{"formula": "CaF2 (111) covered by CaZn2P2 (0001)", "xc": "r²SCAN+rVV10", "work of separation [J/m²]": 0.829, "shortest distance across the interface [Å]": 2.16, "interfacial dipole shift [eV]": 1.04}
{"formula": "NbFeSb (110) contacted by TaB2 (10-11)", "xc": "r²SCAN+rVV10 with HSE06 band edges", "remark": "this method failed a lab check: a barrier's change between two metals on one substrate", "n-type Schottky barrier [eV]": 0.365, "p-type Schottky barrier [eV]": 0.891}
{"formula": "LaPtGe2", "sg": "Cmcm", "xc": "r2SCAN meta-GGA", "magnetic moment [μB per atom]": 0.00}
{"formula": "Hf3Nb–a-SiO2 interface", "xc": "r²SCAN with HSE06 band edges", "remark": "a learned potential made the glass; doubtful", "p-type Schottky barrier [eV]": 5.49}